DFT results

HSE06 gives barium iridium trioxide(10-10) (space group No. 186) (9.9 Å film) (remark: doubtful: it includes the strain energy of another functional's geometry) an E<sub>surf</sub> of 0.4 J m⁻².
WC predicts that Ca<sub>2</sub>LaGa<sub>6</sub>(10-10) (space group No. 191) (19.1 Å film) (remark: doubtful: it includes the strain energy of another functional's geometry) has an E<sub>surf</sub> of 1.2 J m⁻².
r2SCAN gives Sc<sub>5</sub>S<sub>2</sub>(001) (space group No. 15) (15.5 Å film) an E<sub>surf</sub> of 1.3 J m⁻².
LDA gives Ca<sub>2</sub>AlSi(010) (space group No. 38) (19.9 Å film) an E<sub>surf</sub> of 1.0 J m⁻².
PET-OMat-S (machine-learned potential) gives rock-salt yttrium monosulphide(001) (13.6 Å film) an E<sub>surf</sub> of 0.4 J m⁻².
r2SCAN gives MgZn<sub>2</sub>O<sub>3</sub>(10-10) (space group No. 164) (7.8 Å film) an E<sub>surf</sub> of 2.2 J m⁻².
r2SCAN+D3(BJ) predicts that CaSc<sub>4</sub>Zn<sub>5</sub>(101) (space group No. 123) (6.6 Å film) has an E<sub>surf</sub> of 1.7 J m⁻².
PBEsol predicts that Mo<sub>2</sub>RuNi(100) (space group No. 139) (3.8 Å film) has an E<sub>surf</sub> of 3.0 J m⁻².
r2SCAN gives RbCrSe<sub>2</sub>(11-20) (space group No. 164) (3.8 Å film) an E<sub>surf</sub> of 0.4 J m⁻².
r2SCAN predicts that CaTaGe(101) (space group No. 129) (3.6 Å film) has an E<sub>surf</sub> of 1.7 J m⁻².
r2SCAN+SOC gives the (100) surface of TaNb10 (space group C2/m) (16.2 Å film) (remark: doubtful: it includes the strain energy of another functional's geometry) an E<sub>surf</sub> of 2.4 J m⁻².
PBEsol gives ZrCoC(10-10) (space group No. 189) (10.3 Å film) an E<sub>surf</sub> of 2.5 J m⁻².
LDA gives TlHfS<sub>2</sub>F(010) (space group No. 11) (7.3 Å film) (remark: doubtful: it includes the strain energy of another functional's geometry) an E<sub>surf</sub> of 0.5 J m⁻².
r2SCAN predicts that Sr<sub>2</sub>InSn(110) (space group No. 225) (8.5 Å film) has an E<sub>surf</sub> of 0.5 J m⁻².
r2SCAN+rVV10 predicts that cobalt ditelluride(110) (space group No. 12) (10.0 Å film) has an E<sub>surf</sub> of 1.0 J m⁻².
rMS-RPBEl gives the (11-20) surface of NaZr2AsTe2 (space group R-3m) (4.0 Å film) (remark: doubtful: it includes the strain energy of another functional's geometry) an E<sub>surf</sub> of 0.5 J m⁻².